First-principles data

* S adsorbed on clean Al(111), coverage 10.9 nm⁻², 0.83 nm² supercell: r²SCAN+rVV10 (remark: a rebuilt layer, which a real surface needn't reach; from a provisional projection) avg. ICOHP(Al–Al) of intact backbonds before modification (lifted surface Al bound to 3 added S) -2.21 eV, modified-surface mean ICOHP for the intact backbonds to Al at a lifted surface Al atom that binds 3 of the introduced S atoms -4.46 eV